Computed values

## Pd2AgSb in P4/mmm
DFT-HSE06 results
density of states within about 0.2 eV of the Fermi level: 0.313 states/eV per atom
mean Fermi velocity: 9.006 10⁵ m/s

## Fe2Pt in C2/m
BEEF-vdW results
remark: doubtful: the cells may differ in a second way, such as a distortion that only some of them made, so their differences needn't come from the stated change
density of states within about 0.2 eV of the Fermi level: 0.824 states/eV per atom
spin polarisation near the Fermi level: -61.66 %

## AgCu2PbSe4 in I-42m
DFT (LDA) results
density of states within about 0.2 eV of the Fermi level: 0.537 states/eV per atom

## VMo2Se6 in P-31m
BEEF-vdW results
density of states within about 0.2 eV of the Fermi level: 0.349 states/eV per atom